Task: estimate the PBE+D3(BJ) result for tetragonal Sb2Se (P4/nmm, #129).
Answer: lowest optical phonon at the zone centre (negative if imaginary) 11.79 cm⁻¹

Q: What does PET-OMat-S (machine-learned potential) give for tetragonal HfN3RuV (I4mm, #107)?
A: The lowest optical phonon at the zone centre (negative if imaginary) is -63.23 cm⁻¹.

Q: What does MACE-MPA-0 (machine-learned potential) give for orthorhombic AlCoIrTi (Pmmm, #47)?
A: The lowest optical phonon at the zone centre (negative if imaginary) is 133.4 cm⁻¹.

As measured, CaF2 (Fm-3m) has an electronic permittivity of 2.05 and a refractive index of 1.43 (mean index). As measured, CaF2 (Fm-3m) has a size of the birefringence of 0.0025 (evaporated film, from columnar microstructure, optic axis normal to film).
Task: estimate the GGA-PBE result for alpha-calcium fluoride.
Answer: lowest optical phonon at the zone centre (negative if imaginary) 229.6 cm⁻¹, mean electronic relative permittivity 2.256, long-wavelength refractive index (mean over directions) 1.502 and birefringence (extraordinary less ordinary index) 0.000

Task: estimate the MACE-MPA-0 (machine-learned potential) result for tetragonal GdScSi4 (I-4m2, #119).
Answer: lowest optical phonon at the zone centre (negative if imaginary) 30.49 cm⁻¹

Task: estimate the GGA-PBE result for orthorhombic PbCP2H5I3 (Amm2, #38).
Answer: lowest optical phonon at the zone centre (negative if imaginary) -762.2 cm⁻¹

Task: estimate the SevenNet-0 (machine-learned potential) result for rhombohedral AsGaInN (R3m, #160).
Answer: lowest optical phonon at the zone centre (negative if imaginary) 38.51 cm⁻¹

Q: What does GGA-PBE give for cubic Co2RuSi (Fm-3m, #225)?
A: The lowest optical phonon at the zone centre (negative if imaginary) is 200.8 cm⁻¹.

Q: What does SCAN give for CTiO4 (Cmmm)?
A: The lowest optical phonon at the zone centre (negative if imaginary) is -814.1 cm⁻¹.

Task: estimate the PET-OMAD-S (machine-learned potential) result for Hf2MoRu3Si3 (Amm2).
Answer: lowest optical phonon at the zone centre (negative if imaginary) 97.71 cm⁻¹

Q: What does r2SCAN+D4 give for beta-indium monoselenide (+1.6% (0001) biaxial strain)?
A: The lowest optical phonon at the zone centre (negative if imaginary) is 16.50 cm⁻¹.

Task: estimate the SevenNet-l3i5 (machine-learned potential) result for cubic La2ZnTiO6 (lanthanum zinc titanate) (Fm-3m, #225).
Answer: lowest optical phonon at the zone centre (negative if imaginary) -245.1 cm⁻¹